[SCAN+rVV10] In₂CrTeO₈ (Cmmm, #65), N at the O position (next to 1 Cr), 1 in every 16 substituted: total magnetic moment per cell = 3 Bohr magnetons, maximum site-projected spin moment = 2.111 Bohr magnetons
[LDA] K2YBiS4 (P2/m), neutral Y interstitial, 32-atom cell (remark: doubtful): total magnetic moment per cell = 0.336 Bohr magnetons, maximum site-projected spin moment = 0.134 Bohr magnetons
[optB88-vdW] double perovskite NaLa₂RuO₆, Ca at the Na position, 1 in every 4 substituted (remark: not the ground state): total magnetic moment per cell = 11 Bohr magnetons, maximum site-projected spin moment = 1.771 Bohr magnetons
[BEEF-vdW] Cu₃AsS₄ (P-43m, #215), Co at the Cu position, 1 in every 12 substituted (remark: doubtful): total magnetic moment per cell = 2.216 Bohr magnetons
[r2SCAN+D3(BJ)] ordered Mg₀.₅Cd₀.₅I₂ (R-3m, #166), In at the Cd position, 1 in every 4 substituted (remark: doubtful: the moment doesn't fit the electron count, so bands are partly filled on this k-mesh): total magnetic moment per cell = 0.778 Bohr magnetons, maximum site-projected spin moment = 0.279 Bohr magnetons
[PBEsol] InS (indium(II) sulfide) (Pnnm, #58), Ca at the In position, 1 in every 16 substituted (remark: doubtful: it relaxed to a cell whose proportions differ from the given one's by over 8%): total magnetic moment per cell = 0.797 Bohr magnetons, maximum site-projected spin moment = 0.129 Bohr magnetons
[r2SCAN+rVV10] Cs₂GeAs₂ (Ibam, #72), neutral Ge on the As site, cell size N_atoms = 30: total magnetic moment per cell = 1 Bohr magnetons, maximum site-projected spin moment = 0.285 Bohr magnetons
[PBEsol] TaCo₄Ag (F-43m, #216), Cu at the Ag position, 1 in every 4 substituted (remark: doubtful): total magnetic moment per cell = 11.34 Bohr magnetons
[r2SCAN+rVV10] Ca2PbI6 (P-31m), neutral Ca vacancy, 27-atom cell (remark: doubtful): total magnetic moment per cell = 0.249 Bohr magnetons, maximum site-projected spin moment = 0.038 Bohr magnetons
[MGGAC] wolframite-type nickel(II) molybdate, Pt at the Mo position, 1 in every 4 substituted: total magnetic moment per cell = 5.986 Bohr magnetons, maximum site-projected spin moment = 1.444 Bohr magnetons
[r2SCAN] Hf₂TiSiO₈ (I-4m2, #119), In at the Si position, 1 in every 4 substituted: total magnetic moment per cell = 1 Bohr magnetons, maximum site-projected spin moment = 0.107 Bohr magnetons
[HSE06] Fe₃Si (triiron silicide) (Fm-3m, #225), Li at the Si position, 1 in every 8 substituted (remark: doubtful): total magnetic moment per cell = 66.96 Bohr magnetons
[vdW-DF2] MoO2 (Fm-3m), P substituting for O, 1 in 32: total magnetic moment per cell = 31 Bohr magnetons, maximum site-projected spin moment = 1.652 Bohr magnetons
[LDA] WAlO4 (C2/m), Sb substituting for W, 1 in 6 (remark: doubtful): total magnetic moment per cell = 0.014 Bohr magnetons, maximum site-projected spin moment = 0.004 Bohr magnetons
[PBEsol] Cu2ZnSiSe4 (I-42m), neutral Zn-on-Si antisite, 32-atom cell (remark: doubtful): total magnetic moment per cell = 0.477 Bohr magnetons, maximum site-projected spin moment = 0.026 Bohr magnetons
[r2SCAN] 4H-tin(IV) sulfide (P6₃mc, #186), B at the Sn position, 1 in every 8 substituted: total magnetic moment per cell = 1 Bohr magnetons, maximum site-projected spin moment = 0.272 Bohr magnetons
[r2SCAN0] K₃ReH₆ (Fm-3m, #225), Rb at the K position (6-fold site), 1 in every 12 substituted: total magnetic moment per cell = 8 Bohr magnetons, maximum site-projected spin moment = 2.017 Bohr magnetons
[rVV10] Sn₃GeS₃Se₅ (P3m1, #156), neutral Se-site vacancy (site 3 of 5), cell size N_atoms = 48: total magnetic moment per cell = 0.097 Bohr magnetons, maximum site-projected spin moment = 0.014 Bohr magnetons
[r2SCAN] ZnMoO4 (P2/c), Rh substituting for Mo, 1 in 4: total magnetic moment per cell = 3 Bohr magnetons, maximum site-projected spin moment = 1.273 Bohr magnetons
[r2SCAN] 6H-zinc(II) sulfide, Pd at the Zn position (site 3 of 3), 1 in every 18 substituted (remark: doubtful: the moment doesn't fit the electron count, so bands are partly filled on this k-mesh): total magnetic moment per cell = 1.75 Bohr magnetons, maximum site-projected spin moment = 0.783 Bohr magnetons
[r2SCAN+rVV10] Ni3In (P63/mmc), Cd substituting for In, 1 in 6 (remark: doubtful): total magnetic moment per cell = 5.438 Bohr magnetons
[PBEsol] BaCa₂P₂ (P-3m1, #164), neutral Ca-site vacancy, cell size N_atoms = 45: total magnetic moment per cell = 2 Bohr magnetons, maximum site-projected spin moment = 0.265 Bohr magnetons
[r2SCAN+rVV10] ilmenite-type magnesium metagermanate (R-3, #148), Co at the Ge position, 1 in every 14 substituted: total magnetic moment per cell = 5 Bohr magnetons, maximum site-projected spin moment = 3.229 Bohr magnetons
[HSE06] PbFCl-type CeOCl (P4/nmm), neutral Li interstitial, 24-atom cell: total magnetic moment per cell = 8.702 Bohr magnetons, maximum site-projected spin moment = 1.027 Bohr magnetons